Calculated properties

We ran PBE+D3(BJ) on a neutral vacancy on the gallium sublattice (V_Ga) (site 2 of 3) in monoclinic ordered In0.25Ga0.75Se in P21/m (32-atom cell) (remark: doubtful) and found that its total spin magnetic moment of the cell is 0.409 μ_B and its highest spin magnetic moment among all atomic sites is 0.050 μ_B.

When a copper dopant on a zinc site (Cu_Zn) in orthorhombic MgZnGeO4 in Imma (1 in 4) is calculated with GGA-PBE, the total spin magnetic moment of the cell is 1 μ_B and the highest spin magnetic moment among all atomic sites is 0.618 μ_B.

We ran LDA on a neutral Si vacancy in Ge2SiN4 in Cc (28-atom cell) and found that its total spin magnetic moment of the cell is 4 μ_B and its highest spin magnetic moment among all atomic sites is 0.747 μ_B.

When a neutral vacancy on the phosphorus sublattice (V_P) (site 3 of 3) in monoclinic B6P5N in Cm (36-atom cell) is calculated with LDA (remark: doubtful: the moment doesn't fit the electron count, so bands are partly filled on this k-mesh), the total spin magnetic moment of the cell is 0.607 μ_B and the highest spin magnetic moment among all atomic sites is 0.092 μ_B.

We ran PBE+D3(BJ) on a neutral vacancy on the gallium sublattice (V_Ga) (site 3 of 4) in trigonal ordered GaSe0.25S0.75 in P3m1 (32-atom cell) (remark: doubtful: the moment doesn't fit the electron count, so bands are partly filled on this k-mesh) and found that its total spin magnetic moment of the cell is 0.562 μ_B and its highest spin magnetic moment among all atomic sites is 0.051 μ_B.

We ran PBE+D3(BJ) on a germanium dopant on an indium site (Ge_In) (site 1 of 4) in trigonal ordered InSe0.75S0.25 in P3m1 (1 in 16) (remark: doubtful: the moment doesn't fit the electron count, so bands are partly filled on this k-mesh) and found that its total spin magnetic moment of the cell is 0.667 μ_B and its highest spin magnetic moment among all atomic sites is 0.089 μ_B.

We ran GGA-PBE on a neutral vacancy on the arsenic sublattice (V_As) (site 2 of 2) in monoclinic ordered AlAs0.5Sb0.5 in Cm (32-atom cell) (remark: doubtful) and found that its total spin magnetic moment of the cell is 0.333 μ_B and its highest spin magnetic moment among all atomic sites is 0.020 μ_B.

When Sb substituting for Si (site 2 of 5) in SnSi5C6 in P3m1 (1 in 20) is calculated with GGA-PBEsol (remark: doubtful), the total spin magnetic moment of the cell is 0.208 μ_B and the highest spin magnetic moment among all atomic sites is 0.007 μ_B.